1. polar orthorhombic ZrO$_{2}$: DFT (r2SCAN) total-energy difference E − E_P21/c 16.78 meV per atom